compound & symmetry & theory & cell volume per atom [Å³/atom] \\
\hline
B1 Ga3 In4 Sb8 & P3m1 & PET-OMAD-S (machine-learned potential) & 30 \\
Ti4GaSn & P-6m2 & r2SCAN & 17 \\
As2 La6 S1 & C2/m & r2SCAN & 31 \\
Ni1 Rh2 & P$\bar{3}$m1 & MACE-MPA-0 (machine-learned potential) & 13 \\
Bi1 P3 Pd8 & Cm & HSE06 & 16 \\
ordered BeZn$_{0.5}$Hg$_{0.5}$S$_{2}$ & Pm & PBEsol+D3 & 17 \\
Ca1 F6 Mn1 & Fm$\bar{3}$m & PET-OMat-S (machine-learned potential) & 17 \\
InGaWO6 & P-421m & PBEsol & 11 \\
C2 Mn4 Pt1 V1 & Immm & HSE06 & 10 \\
Cd1 Pb2 Te3 & Immm & PBEsol & 31 \\
Ga1 Ge4 Ni2 Sc4 & C2/m & PBEsol & 16 \\
NbPtS2TeSe & P1 & r2SCAN+D3(BJ) & 22 \\
Al4 Mo3 Nb1 & I4mm & TM & 16 \\
BaGa2Ge2 & I4/mmm & r2SCAN & 24 \\
Os2 Pu1 Si2 & I4/mmm & r2SCAN & 17 \\
C1 N3 Ta4 & P$\bar{6}$m2 & r2SCAN+SOC & 11 \\